According to MACE-MPA-0 (machine-learned potential), PbMgSn₂Se₄ (lead magnesium tin selenide) (#65) has a volume of 26.6 Å³ per atom.
At the MACE-MPA-0 (machine-learned potential) level, CuInSb (copper indium antimonide) (#107) (remark: doubtful: the cell is unstable against strain in DFT) shows an elastic constant C11 of 53.32 GPa, an elastic constant C12 of 43.90 GPa, an elastic constant C13 of 28.44 GPa, an elastic constant C33 of 45.17 GPa and an elastic constant C44 of -24.13 GPa.